NiOsSb$_{4}$(20$\bar{1}$) surface (C2/m), no spin; r2SCAN+rVV10; workfunction 4.43 eV